With MS0, we obtain for a (110) surface slab of Y-Sc-Cu compound YSc2Cu (thickness ≈ 8 Å, indices referred to the ordered cell) a WF of 3.4 eV.
With DFT (PBEsol), we obtain for Y6N5F(010) surface in C2/m (15.5 Å thick) a WF of 3.0 eV.
With r2SCAN meta-GGA, we obtain for a (100) film of YPd2Si2 (about 8 Å thick, with Ni for the outermost Pd) a WF of 4.2 eV.
Calculations on a (100) slab of tantalum tungsten carbide (Ta6WC7) in C2/m (9.8 Å thick) with r2SCAN meta-GGA yield a WF of 3.7 eV.
Calculations on the (110) surface of AgIn5 in P4/mmm (4.6 Å film) with r2SCAN+rVV10 yield a WF of 4.3 eV.
With DFT (PBEsol), we obtain for Sc3AsTe2(010) surface in C2/c (6.0 Å thick) a WF of 3.6 eV.
Calculations on a (001) slab of Rh-Bi compound RhBi2 in P21/c (9.3 Å thick) with r2SCAN+D3(BJ)-ATM yield a WF of 4.4 eV.
Calculations on a (001) slab of Y-Au compound YAu2 in I4/mmm (8.9 Å thick) with DFT-LDA yield a WF of 5.0 eV.
With DFT (PBEsol), we obtain for a (100) slab of yttrium manganese boride (YMn2B2) in I4/mmm (6.9 Å thick) a WF of 3.9 eV.
Calculations on a (001) slab of zirconium aluminum oxide (Zr3Al2O) in P4132 (3.7 Å thick) with DFT (PBEsol) yield a WF of 3.5 eV.
Calculations on Hf2Nb3C2N3(100) surface in C2/m (13.8 Å thick) with HSE06 hybrid DFT yield a WF of 4.7 eV.
Calculations on a (110) slab of Ta-Co-Cu-Al compound TaCoCuAl in P4mm (6.0 Å thick) with r2SCAN meta-GGA yield a WF of 4.5 eV.
With DFT (PBEsol), we obtain for a (110) slab of Au-Cu compound Au3Cu in Pmmm (6.1 Å thick) a WF of 5.2 eV.
With GAM, we obtain for a (001) slab of Ga-Al compound Ga2Al in P4/mmm (6.1 Å thick) a WF of 4.3 eV.
Calculations on a (101) surface slab of Nb-Pd compound NbPd (approx. thickness: 9 Å, orientation: {111} (parent cubic basis)) with r2SCAN meta-GGA yield a WF of 4.7 eV.
With HSE06 hybrid DFT, we obtain for a (100) slab of rhodium silicide (Rh2Si) in Pnma (10.7 Å thick) a WF of 4.4 eV.
Calculations on V4N2PAs(11-20) surface in P-6m2 (4.5 Å thick) with HSE06 hybrid DFT yield a WF of 4.5 eV.
With DFT-LDA, we obtain for a (100) slab of Ir-Co-Ni compound IrCo7Ni2 in C2/m (18.7 Å thick) a WF of 4.2 eV.
Calculations on ordered In0.25Ga0.75(100) surface in I4/mmm (8.1 Å thick) with optB88-vdW yield a WF of 4.0 eV.
With r2SCAN meta-GGA, we obtain for a (0001) surface slab of Co (film thickness ~10 Å) a WF of 5.0 eV.
Calculations on the (10-10) surface of Sc6PdSi2 in P-62m (6.3 Å film) with DFT (PBEsol) yield a WF of 3.0 eV.
Calculations on a (110) slab of osmium silicide (OsSi2) in Cmce (9.5 Å thick) with optB86b-vdW (remark: doubtful) yield a WF of 5.0 eV.
With DFT (PBEsol), we obtain for a (110) slab of Sr-Ca compound Sr5Ca in P4/mmm (13.1 Å thick) a WF of 2.6 eV.
Calculations on Mo2AsS2(110) surface in P21/m (11.2 Å thick) with r2SCAN+SOC (remark: doubtful: the cell's symmetry or starting geometry may have kept it from a lower structure) yield a WF of 3.8 eV.
Calculations on a (110) slab of Hf-Pd-Cu compound Hf4PdCu in P4/mmm (4.5 Å thick) with r2SCAN meta-GGA yield a WF of 3.9 eV.
With DFT-LDA, we obtain for a (11-20) slab of titanium manganese antimonide (TiMnSb) in P63/mmc (4.5 Å thick) (remark: doubtful) a WF of 4.4 eV.
Calculations on a (100) slab of Zr-Ag compound ZrAg5 in C2/m (13.1 Å thick) with r2SCAN meta-GGA yield a WF of 4.4 eV.
With HSE06 hybrid DFT, we obtain for a (100) slab of iron boride (Fe2B) in I4/mcm (5.0 Å thick) (remark: doubtful) a WF of 3.2 eV. Experiment gives Fe2B (I4/mcm) a work function of 3.3 eV.
Calculations on a (10-11) slab of Ni-Cu compound NiCu in R-3m (6.4 Å thick) with HSE06 hybrid DFT yield a WF of 4.2 eV.
With DFT-LDA, we obtain for a (100) surface slab of YNiSiN (~7 Å thick, indexed on the ordered crystal's axes, outermost Ni replaced by Cu) (remark: doubtful) a WF of 3.6 eV.
With vdW-DF2, we obtain for a (001) slab of Ru-Ir-Co compound RuIr3Co in C2/m (10.1 Å thick) a WF of 5.2 eV.
Calculations on the (0001) surface of Ta3W in R-3m (4.7 Å film) with DFT (PBEsol) yield a WF of 3.7 eV.